compound	case	functional	remark	mean polar angle of the tail axes w.r.t. the surface normal [deg]
bare Cu(111)	ordered monolayer of the phosphonic acid C6H7O3P (R-PO(OH)2 → RPO3H* + ½ H2, R = phenyl), 4.55 molecules per nm², 2 per cell	rev-vdW-DF2	this kind of calculation missed its lab check; such tilts were far too large	29.5
Al2O3(0001) (α phase, clean surface)	ordered monolayer of the carboxylic acid C11H5F17O2 (R-COOH → RCOO* + H*, R = 1H,1H,2H,2H-perfluorodecyl, H* on a surface anion), grafting density 3.41 molecules/nm², 2 per simulation cell	rev-vdW-DF2	this kind of calculation missed its lab check; such tilts were far too large; includes a rearrangement of the surface	36
hydroxylated (0001) surface of α-quartz SiO2 (geminal silanols, 9.7 OH/nm²)	ordered monolayer of the aminosilane C22H49NSi (O-H* + R-SiMe2(NMe2) → O-SiMe2R* + HNMe2, R = octadecyl), grafting density 2.44 molecules/nm², 2 per simulation cell	rev-vdW-DF2	this kind of calculation missed its lab check; such tilts were far too large	63.5
clean W(110)	ordered monolayer of the amine C12H27N (R-NH2 → RNH2*, R = dodecyl), grafting density 4.04 molecules/nm², 2 per simulation cell	rev-vdW-DF2	this kind of calculation missed its lab check; such tilts were far too large	47
bare anatase TiO2(101)	ordered monolayer of the thiol C11H22S (R-SH → RS* + H*, R = undec-10-enyl, H* on a surface anion), 5.17 molecules per nm², 2 per cell	rev-vdW-DF2	this kind of calculation missed its lab check; such tilts were far too large; protons moved, so the layer isn't quite the equation's product	29
bare monoclinic HfO2(001) substrate	ordered monolayer of the phosphonic acid C12H11O3P (R-PO(OH)2 → RPO3H* + H*, R = biphenyl-4-yl, H* on a surface anion), grafting density 3.79 molecules/nm², 2 per simulation cell	rev-vdW-DF2	this kind of calculation missed its lab check; such tilts were far too large; includes a rearrangement of the surface	34.5
H/Si(111) (1 ML, on-top sites)	ordered monolayer of the alkyne C14H26 (Si-H* + R-C≡CH → Si-CH=CHR*, R = dodecyl), grafting density 3.13 molecules/nm², 2 per simulation cell	rev-vdW-DF2	this kind of calculation missed its lab check; such tilts were far too large	57
clean Mo(110)	ordered monolayer of the alcohol C18H38O (R-OH → RO* + ½ H2, R = octadecyl), grafting density 4.09 molecules/nm², 2 per simulation cell	rev-vdW-DF2	this kind of calculation missed its lab check; such tilts were far too large	43.5
clean Ru(0001)	ordered monolayer of the carboxylic acid C13H26O2 (R-COOH → RCOO* + ½ H2, R = dodecyl), grafting density 4.54 molecules/nm², 2 per simulation cell	rev-vdW-DF2	this kind of calculation missed its lab check; such tilts were far too large	38.5